DFT results

NiPtZn3Sn2 (P63/mmc, hexagonal) was studied in r2SCAN meta-GGA, where its bulk elastic modulus equals 118 GPa. Mg5InSn2 (Immm) was studied in r2SCAN meta-GGA (remark: elastically unstable), where its second-order elastic constant C11 equals 46.6 GPa, its second-order elastic constant C12 equals 32.4 GPa, its second-order elastic constant C13 equals 37.3 GPa, its second-order elastic constant C22 equals 81.0 GPa, its second-order elastic constant C23 equals 34.3 GPa and its second-order elastic constant C33 equals 62.9 GPa. Y2GeTe (R3m, rhombohedral) was studied in HSE06 hybrid DFT, where its computed energy band gap equals 0.00 eV. Within r2SCAN+rVV10, Ca2BrCl3 (C2/m, monoclinic) is found to have a Vzz(Br) of -1.43 ×10²¹ V/m², a quadrupole asymmetry parameter for bromine of 0.37, an unsigned quadrupole coupling constant (QCC) of Br of 10.7 MHz and a highest zero-field quadrupole resonance frequency of the Br nuclei of 5.45 MHz.